1. PtNi₆Ge₄ [P3m1, trigonal]: r2SCAN meta-GGA a 3.925 Å, c lattice constant 10.81 Å
2. Sn₂Ge₃C [Cm, monoclinic], silicon substituting for germanium (next to 1 Ge and 3 Sn), 1 in every 18 substituted: r2SCAN meta-GGA a 13.08 Å, cell length b 3.948 Å, c lattice constant 5.635 Å, doped-site bond distance d_avg, averaged over the 4 nearest neighbours 2.538 Å, change in cell volume per atom -0.315 %
3. ordered Zr₀.₂Ti₀.₈N [I4/m, tetragonal], phosphorus substituting for nitrogen (next to 5 Ti and 1 Zr), 1 in every 15 substituted: DFT (PBEsol) a 6.870 Å, c lattice constant 4.345 Å, doped-site bond distance d_avg, averaged over the 6 nearest neighbours 2.336 Å, change in cell volume per atom 3.882 %
4. Mg2C [Fm-3m], Nb substituting for Mg, 1 in 32: r2SCAN meta-GGA a 5.430 Å, doped-site bond distance d_avg, averaged over the 4 nearest neighbours 2.289 Å, change in cell volume per atom 0.422 %
5. iron trigallide (FeGa₃) [P4₂/mnm, tetragonal], magnesium substituting for gallium (3-fold site), 1 in every 24 substituted: r2SCAN meta-GGA (remark: doubtful) a 6.189 Å, c lattice constant 6.577 Å, doped-site bond distance d_avg, averaged over the 3 nearest neighbours 2.548 Å, change in cell volume per atom 1.387 %
6. CuAuMg₄ [I422, tetragonal], silver substituting for copper, 1 in every 4 substituted: r2SCAN meta-GGA a 6.504 Å, c lattice constant 5.441 Å, doped-site bond distance d_avg, averaged over the 10 nearest neighbours 2.815 Å, change in cell volume per atom 1.722 %
7. Al₂GaBN₄ [I4̄, tetragonal]: r2SCAN meta-GGA a 4.229 Å, c lattice constant 8.379 Å
8. Pt2CuZn [P4/mmm], Cd substituting for Zn, 1 in 8: r2SCAN meta-GGA a 3.968 Å, c lattice constant 3.554 Å, doped-site bond distance d_avg, averaged over the 12 nearest neighbours 2.758 Å, change in cell volume per atom 1.405 %
9. InNi₂Mg [P4/mmm, tetragonal]: r2SCAN meta-GGA a 4.236 Å, c lattice constant 3.204 Å
10. AgRuSr₂O₆ [R3, rhombohedral], cesium substituting for strontium (6-fold site), 1 in every 8 substituted: DFT (PBEsol) a 5.769 Å, c lattice constant 13.89 Å, doped-site bond distance d_avg, averaged over the 6 nearest neighbours 2.891 Å, change in cell volume per atom 1.890 %
11. Cd₅MgS₂Se₄ [R3, rhombohedral], indium substituting for cadmium (next to 1 S and 3 Se), 1 in every 10 substituted: r2SCAN meta-GGA a 7.390 Å, c lattice constant 21.00 Å, doped-site bond distance d_avg, averaged over the 4 nearest neighbours 2.717 Å, change in cell volume per atom 1.440 %
12. Ga₂PtRhTi₂ [P6̄m2, hexagonal], niobium substituting for titanium, x_Nb = 16.7%: r2SCAN meta-GGA a 4.398 Å, c lattice constant 5.357 Å, doped-site bond distance d_avg, averaged over the 14 nearest neighbours 2.845 Å, change in cell volume per atom 0.665 %
13. NiMoB₂ [P2₁/m, monoclinic]: r2SCAN meta-GGA a 3.688 Å, cell length b 3.033 Å, c lattice constant 6.609 Å, volumetric mass density 7.977 g cm⁻³, mean NN distance 1.973 Å, lattice angle β of the conventional cell 97.03 °
14. Zr8Ni [I4/mmm]: r2SCAN meta-GGA a 10.90 Å, c lattice constant 3.243 Å, volumetric mass density 6.796 g cm⁻³, mean NN distance 2.942 Å, average distance between Zr and its 12 nearest neighbours 3.166 Å
15. ordered Ga₀.₆Al₀.₄As [Cm, monoclinic], phosphorus substituting for arsenic (site 1 of 5), 1 in every 15 substituted: r2SCAN meta-GGA a 6.930 Å, cell length b 4.002 Å, c lattice constant 16.48 Å, doped-site bond distance d_avg, averaged over the 4 nearest neighbours 2.385 Å, change in cell volume per atom -0.786 %
16. Sr2NiCuAs2 [P-6m2]: r2SCAN meta-GGA a 4.139 Å, c lattice constant 8.867 Å
17. Sn₄AuPt₂, (0001) surface slab, ca. 9 Å thick, in the ordered crystal's own setting: DFT (PBEsol) a 4.377 Å, mean NN distance 2.728 Å, thickness between the outermost atoms 7.238 Å
18. TlNaK₂I₄ [P2/m, monoclinic]: HSE06 hybrid DFT a 8.543 Å, cell length b 4.936 Å, c lattice constant 8.601 Å
19. copper aluminate spinel, chlorine substituting for oxygen, x_Cl = 3.12%: r2SCAN meta-GGA a 8.133 Å, doped-site bond distance d_avg, averaged over the 4 nearest neighbours 2.335 Å, change in cell volume per atom 2.188 %
20. BiCd₂AsO₆ [Cmc2₁, orthorhombic]: r2SCAN meta-GGA a 8.659 Å, cell length b 11.97 Å, c lattice constant 5.463 Å
21. SrIn2SnO6 [R-3]: HSE06 hybrid DFT a 5.522 Å, c lattice constant 17.62 Å, volumetric mass density 5.696 g cm⁻³, mean NN distance 2.140 Å, smallest interatomic separation 2.086 Å
22. Fe₆V₇ [R3̄m, rhombohedral]: DFT (PBEsol) a 4.659 Å, c lattice constant 24.27 Å, volumetric mass density 7.552 g cm⁻³, mean NN distance 2.357 Å, smallest interatomic separation 2.288 Å
23. CuBSSe [Cc, monoclinic], antimony substituting for sulfur, 1 in every 10 substituted: r2SCAN meta-GGA a 7.313 Å, cell length b 7.330 Å, c lattice constant 5.926 Å, doped-site bond distance d_avg, averaged over the 2 nearest neighbours 2.232 Å, change in cell volume per atom 2.337 %
24. InSbSnS [R3m, rhombohedral]: r2SCAN meta-GGA a 4.796 Å, c lattice constant 18.59 Å, volumetric mass density 5.211 g cm⁻³, mean NN distance 2.692 Å, smallest interatomic separation 2.562 Å
25. ordered CaGa₁.₅Al₀.₅, (010) surface slab, ca. 9 Å thick, in the ordered crystal's own setting: DFT (PBEsol) a 7.286 Å, cell length b 10.48 Å, mean NN distance 2.791 Å, thickness between the outermost atoms 7.019 Å
26. ScSbO₄ [C2/c, monoclinic]: HSE06 hybrid DFT a 6.755 Å, cell length b 10.69 Å, c lattice constant 4.902 Å
27. In₃RhLa₃Si₂ [P31m, trigonal], lead substituting for indium, 1 in every 9 substituted: r2SCAN meta-GGA a 7.498 Å, c lattice constant 4.506 Å, doped-site bond distance d_avg, averaged over the 12 nearest neighbours 3.253 Å, change in cell volume per atom 0.699 %
28. Pd4CuIn [C2/m], Zn substituting for Pd (next to 2 Cu, 3 In and 7 Pd), 1 in 24: r2SCAN meta-GGA a 8.878 Å, cell length b 3.811 Å, c lattice constant 5.666 Å, doped-site bond distance d_avg, averaged over the 12 nearest neighbours 2.770 Å, change in cell volume per atom -0.100 %
29. CuPtMg₄ [I422, tetragonal]: r2SCAN meta-GGA a 6.404 Å, c lattice constant 5.310 Å, volumetric mass density 5.427 g cm⁻³, mean NN distance 2.698 Å, smallest interatomic separation 2.655 Å
30. Pd3Ni4Ge4 [Imm2], Si substituting for Ge (9-fold site), 1 in 12: r2SCAN meta-GGA a 3.795 Å, cell length b 10.84 Å, c lattice constant 7.134 Å, doped-site bond distance d_avg, averaged over the 9 nearest neighbours 2.436 Å, change in cell volume per atom -0.633 %
31. 8H-zinc sulfide [P6₃mc, hexagonal], mercury substituting for zinc (site 2 of 4), x_Hg = 3.12%: HSE06 hybrid DFT a 3.847 Å, c lattice constant 25.14 Å, doped-site bond distance d_avg, averaged over the 4 nearest neighbours 2.506 Å, change in cell volume per atom 0.861 %
32. Zn₂MgSe₂Te [P2₁, monoclinic]: r2SCAN meta-GGA a 4.178 Å, cell length b 6.857 Å, c lattice constant 11.03 Å